With r2SCAN+rVV10, we obtain for SnAl$_{2}$CaAs$_{4}$ (space group I$\bar{4}$2m) a κ$_{L}$ along a at 300 K (BTE, r2SCAN) of 4.02 W m-1 K-1, a κ$_{ph}$(300 K) parallel to b from the Peierls–Boltzmann equation at the r²SCAN level of 4.02 W m-1 K-1, a κ$_{L}$ along c at 300 K (r2SCAN-BTE) of 2.69 W m-1 K-1, a phonon mean free path at which the normalized cumulative κ$_{L}$ reaches 0.5 (BTE with r2SCAN, T = 300 K) of 14.5 nm, an average lattice thermal conductivity κ$_{L}$ at 300 K without isotope scattering (Boltzmann transport equation, r2SCAN) of 3.59 W m-1 K-1 and a four-phonon contribution to the total scattering rate of heat-carrying phonons at 300 K (BTE, r2SCAN) of 10.8 %. Calculations on MoMg$_{3}$N$_{4}$ (space group Pmn2$_{1}$) (temperature: 300, grain: 20, mass of: Mg, mass: 65.4) with Boltzmann equation in r2SCAN, with Mg's mass set to 65.4 yield an average lattice thermal conductivity at 300 K (BTE, r2SCAN) with the atomic mass of one element changed of 31.67 W m-1 K-1, a largest eigenvalue of κ$_{lat}$ (r2SCAN, phonon BTE, T = 300 K, one element's mass altered) of 33.74 W m-1 K-1, a lowest directional κ$_{L}$ at 300 K (r2SCAN, phonon BTE, mass of one element altered) of 28.51 W m-1 K-1, a ratio of maximum to minimum directional lattice thermal conductivity at 300 K from the Boltzmann transport equation with r2SCAN and an altered atomic mass for one element of 1.18, a r2SCAN BTE isotope-pure κ$_{ph}$ at T = 300 K, averaged over directions, with one element assigned a different mass of 34.87 W m-1 K-1 and a mean relative phonon linewidth at 300 K (BTE, r2SCAN, one element's mass changed) of 1.10 %. With Ziman's formula (on r2SCAN's electron-phonon coupling, with PBEsol's spin-orbit correction), we obtain for GaTa$_{3}$Si (space group Cmmm) a temperature coefficient of the phonon-limited resistivity at 300 K (r2SCAN, with any spin-orbit correction) of 0.365 % per K. Calculations on ThOs2SiC (space group Cmcm) with the Boltzmann equation for a metal (on r2SCAN's electron-phonon coupling, with PBEsol's spin-orbit correction) yield an electron mean free path λ at 300 K (r2SCAN, with any SOC correction) of 5.0 nm, a ρ$_{ph}$(300 K) of 57.00 μΩ-cm, a r2SCAN resistivity of a square wire of width 8 nm at 300 K, including any spin-orbit correction of 43.0 μΩ-cm, an electron transport relaxation time τ$_{tr}$ at 300 K (Drude model, r2SCAN, incl. any SOC correction) of 13.0 fs, a ratio of worst-direction to best-direction resistivity in r2SCAN, after any SOC correction of 4.72 and a phonon-limited resistivity at 300 K along the most conductive direction (r2SCAN, with any spin-orbit correction) of 30.50 μΩ-cm. With r2SCAN+rVV10, we obtain for half-Heusler SnPdZr a calculated Kane parameter E$_{p}$ for the transition across the lowest direct bandgap of 1.60 eV. With r2SCAN meta-GGA, we obtain for the (100) facet of SnNiEr (space group Pnma) (spin-paired calculation) a surface formation energy of 1.42 J m⁻². With r2SCAN meta-GGA, we obtain for SnAlV$_{6}$ (space group Pm$\bar{3}$) a theoretical density of 6.22 g/cm^3, an E$_{compound}$ − E$_{competing}$ phases of 59 meV atom⁻¹, a cohesive energy per atom of 4.51 eV atom⁻¹ and a DOS(E$_{F}$) of 0.81 per eV per atom. With an optimally tuned hybrid (PBE-based), we obtain for struvite-type TlMgAsO$_{4}$·6H$_{2}$O a tuned short-range Fock exchange fraction α of 29.1 % and a position variance ⟨r²⟩ − ⟨r⟩² of the tuning Wannier function of 2.69 Å².